Simulation summary

The ligand transfer O* + CCl4 → O-CCl3* + Cl*, which hands Cl to a top Ga atom (originally bonded to 3 O) on pristine β-Ga2O3(010) (1.37 nm^2 surface supercell) was studied in r2SCAN+rVV10 (remark: the surface is metastable, as it has a lower form), where its zero-point energy contribution to the adsorption energy prior to reaction equals 0.03 eV and its ZPVE correction to ΔE_rxn (product relative to separated reactants) equals 0.05 eV. The Si recoil in Si (elemental silicon) in #227 (144-atom simulation box at 0 K, one trajectory at recoil energy 14.3 eV, 4 bonded Si neighbours, knock-on along [-1 -0.48 0.9] at 16° to the direction towards one of them, Si atom 2.3 Å forward along the recoil axis and 0.7 Å off it) was studied in r2SCAN molecular dynamics, where its potential energy relative to the perfect crystal at 3.43 fs equals 1.00 eV, its potential energy relative to the perfect crystal at 5.83 fs equals 3.18 eV, its potential energy relative to the perfect crystal at 8.54 fs equals 6.42 eV, its potential energy relative to the perfect crystal at 12.15 fs equals 7.38 eV, its potential energy relative to the perfect crystal at 17.54 fs equals 4.10 eV and its potential energy relative to the perfect crystal at 25.16 fs equals 4.71 eV. Within PBEsol ΔSCF on r2SCAN+rVV10 geometries, a C atom (bonded to 3 H and C; C-C 1.50 Å) of gaseous N,N'-dimethyl-2,4-pentanediimine (enamine) (Hnacnac) (isolated, in vacuum) is found to have a C 1s binding energy (referenced to the vacuum level, calibrated to one measured line) of 290.69 eV and a C 1s binding energy shift relative to C bonded to 4 H in gas-phase CH4 of -0.15 eV. A Zn atom (bonded to 4 O; 3.98 Å from the defect) at an O vacancy holding one H (charge -1; as H on metal; the missing O was bonded to 2 Ga and 1 Zn; nearest metals Ga at 1.8 Å, Ga at 1.9 Å, Zn at 2.4 Å, Zn at 3.1 Å and Zn at 3.3 Å) in amorphous InGaZnO4 with a low mass density of 5.24 g cm⁻³ was studied in LAK on r2SCAN geometries (remark: such values missed their lab check; a learned potential made the glass; metals trap two of the electrons, and in HSE06 such forms are almost never as stable as charge +1), where its ⁶⁷Zn quadrupolar coupling constant C_Q equals -15.7 MHz. Within r2SCAN, an O atom (bonded to 1 In and 3 Zn; 3.32 Å from the defect) at interstitial H (charge +1; as a hydroxyl; nearest metals Zn at 2.2 Å, Zn at 2.3 Å, In at 2.4 Å, Zn at 2.8 Å and In at 2.9 Å) in a-InZnO (In:Zn = 1:1) (remark: such values missed their lab check; a learned potential made the glass) is found to have a ¹⁷O NMR quadrupolar coupling parameter C_Q of -1.71 MHz and an electric field gradient asymmetry parameter of 0.62. hafnium incorporated at one aluminum lattice site in the surface plane of Al-terminated gamma-phase TiAl(110) (orientation given in four-atom-cell notation) was studied in RPBE on rescaled rev-vdW-DF2 geometries (remark: the same calculation in rev-vdW-DF2 missed its lab check on pure metals), where its Hf-for-Al substitution energy vs. solid hafnium and aluminum equals 1.00 eV and its impurity segregation energy, E(this site) − E(same site type 5.5 Å deep) equals -0.38 eV. Within B2GP-PLYP-D3(BJ)//ωB97X-D3(BJ), the gas-phase dissociation HfEt(NMe2)2 → HfEt(NMe2) + NMe2 (remark: not checked against measurements; the spin-orbit correction may lower a closed shell slightly too much) is found to have a bond dissociation energy at 0 K of 3.88 eV. gaseous CoMe⁺ (quartet, cation of: methylcobalt) was studied in ωB97X-D3(BJ), where its Co partial atomic charge (Hirshfeld) equals 0.89 e, its net Hirshfeld charge on the Me ligand equals 0.11 e, its Hirshfeld ρs(Co) equals 2.78 and its net Hirshfeld spin population (α − β) on Me equals 0.22.